Within DFT-LDA, Cs2I2KNaO (Immm) (remark: doubtful: it includes the strain energy of another functional's geometry) is found to have a ΔH_mix relative to Cs2K2OI2 (I4/mmm) and Cs2Na2OI2 (I4/mmm) of -1.594 meV per atom.